{"formula": "Ru(0001) with O adatoms occupying 25% of the hcp hollow sites in a (2×2) array", "case": "tetrakis(tert-butoxo)hafnium adsorbed, 1.76 nm² supercell", "xc": "r²SCAN+rVV10", "remark": "includes a rearrangement of the surface", "shortest distance from the molecule's Hf to the surface's O [Å]": 2.17, "shortest distance from the molecule's Hf to the surface's Ru [Å]": 2.86, "shortest distance from the molecule's O to the surface's Ru [Å]": 2.22, "elongation of the molecule's most stretched Hf-O bond on adsorption [%]": 19, "net Bader charge of the adsorbed molecule [e]": 0.17}
{"formula": "Mo(110), with half a layer of O in threefold hollows (2×1)", "case": "(cyclopentadienyl)tris(dimethylamido)hafnium adsorbed, 1.12 nm² cell", "xc": "r²SCAN+rVV10", "remark": "crowded by its periodic images", "shortest distance from the molecule's Hf to the surface's O [Å]": 2.19, "shortest distance from the molecule's N to the surface's Mo [Å]": 2.33, "shortest distance from the molecule's Hf to the surface's Mo [Å]": 3.33, "elongation of the molecule's most stretched Hf-N bond on adsorption [%]": 12, "net Bader charge of the adsorbed molecule [e]": 0.27}
{"formula": "amorphous Si2N2O with 1.7 NH2, 3.4 OH and 3.4 NH per nm²", "case": "tetrakis(tert-butoxo)hafnium adsorbed, 1.18 nm² cell", "xc": "r²SCAN+rVV10", "remark": "a lower, reacted state exists; crowded by its periodic images; one patch of a glass that a learned potential made; the slab has a lower form", "shortest distance from the molecule's Hf to the surface's O [Å]": 2.43, "shortest distance from the molecule's O to the surface's H [Å]": 2.00, "elongation of the molecule's most stretched Hf-O bond on adsorption [%]": 5, "net Bader charge of the adsorbed molecule [e]": 0.00}